formula & case & method & remark & RMS field spread σB of the whole In, Ga and H EPR hyperfine pattern about its center of gravity [mT] & square root of the second central moment of the full EPR spectrum due to In, Ga and H hyperfine interactions without the nucleus contributing most [mT] & normalized participation ratio of the spin density (~170-atom cell) \\
\hline
InGaZnO4 (amorphous, low density, 5.24 g/cm³) & O vacancy (charge +1; the missing O was bonded to 1 In and 2 Zn; nearest metals Zn at 1.7 Å, In at 2.2 Å, Zn at 2.3 Å, Zn at 3.7 Å and In at 4.0 Å) & r²SCAN & not checked against measurements; a learned potential made the glass; this form is never the stable one in HSE06 & 303.3 & 11.2 & 0.044 \\